compound	case	theory	remark	result
gas-phase dissociative electron attachment e⁻ + Co(tBu-dad)2 → Co(tBu-dad)⁻ + tBu-dad	tBu-dad: 1,4-di-tert-butyl-1,4-diazabutadiene	B2GP-PLYP-D3(BJ)//ωB97X-D3(BJ)	not checked against measurements; a ground state's spin is unsure	thermochemical onset at 0 K 2.38 eV
gaseous GeMeI2	name: diiodo(methyl)germanium	binary-encounter-Bethe (BEB) theory on Hartree-Fock orbitals with an ωB97M-V threshold	this method missed its lab check	maximum total electron-impact ionization cross section 16.8 Å²
substitutional Re on the Ru site in amorphous Ru₇₂B₂₈	mean over sites	RPBE on r2SCAN geometries	not checked against measurements; a learned potential made the glass; sites were chosen for an easy hop of the host's atom	impurity–vacancy binding energy with a neighboring V_Ru (positive values mean attraction) -0.08 eV; jump barrier into an adjacent ruthenium vacancy 0.86 eV
an O vacancy with added H near the interface of amorphous Al2O3 on SnO(001)	2.7 Å into the SnO from interface 1	HISS	one site in one model; includes a wider rearrangement of the stack; the passivant doesn't stay bonded at the defect; an unsure charge correction; its depth differs with its charge; not checked against measurements	binding energy relative to an isolated H atom (positive if bound) with the Fermi level at the valence band maximum of SnO 3.18 eV; hydrogen binding energy referenced to the isolated atom (Fermi energy at the center of the SnO bandgap, positive if favorable) 2.98 eV; E_bind(H) (isolated-atom reference, exothermic positive, EF = E_CBM of SnO) 2.78 eV
Ga at the Σ7 (21-30)[0001] symmetric tilt grain boundary in hcp Ru	one solute atom per 0.61 nm²	r2SCAN	only its sign was checked against measurements; the host has moments that may be an artifact	solute-induced change in the work of separation per solute atom in the Rice-Wang model, lowest-energy site on either fracture surface (negative = embrittling) -1.08 eV; ΔW_sep per unit area with the solute on its preferred fracture surface, at the most stable site -0.28 J/m^2
reconstructed clean β-Si₃N₄(0001) surface after adsorption of 9.3 H/nm²	1.50 nm² cell	r2SCAN+rVV10	a rebuilt layer, which a real surface needn't reach	mean net atomic charge (Bader) before modification, surface N that gains 1 added H neighbors -2.34 e; mean net atomic charge (Bader) after modification, surface N with 1 added H neighbors -1.99 e; mean N–Si back-bond length before modification, for back bonds that stay intact, surface N bonded to 1 of the added H 1.745 Å; mean interatomic distance along intact N–Si back bonds in the modified surface, for surface N binding 1 added H 1.717 Å
amorphous In-Ga oxide (In:Ga = 1:2)	H atom (neighbours Ga at 1.53 Å (which has 3 O); nearest O at 2.43 and 2.58 Å) at an O vacancy holding two H (charge 0; as two H on metals; the missing O was bonded to 2 Ga; nearest metals Ga at 1.7 Å, Ga at 1.9 Å, Ga at 2.6 Å, In at 3.4 Å and In at 3.5 Å)	HSE06 on r2SCAN geometries	such values missed their lab check, which had only other elements; a learned potential made the glass; includes a lasting rearrangement of the glass	²H NMR quadrupolar coupling parameter C_Q 0.086 MHz; EFG asymmetry parameter η 0.12
reaction NH* + O* → OH* + N* on Al-terminated D023-ZrAl3(110)	-	harmonic transition-state theory on rev-vdW-DF2	this method missed its lab check on barriers	log10 of the forward rate constant in site⁻¹ s⁻¹ at 200 °C and unit coverages -0.7; log10 of the forward rate constant in site⁻¹ s⁻¹ at 300 °C and unit coverages 1.7; log10 of the forward rate constant in site⁻¹ s⁻¹ at 400 °C and unit coverages 3.3; log₁₀(k_−1/s⁻¹), reverse step, per site with θ = 1 for each reacting adsorbate, T = 300 °C 7.2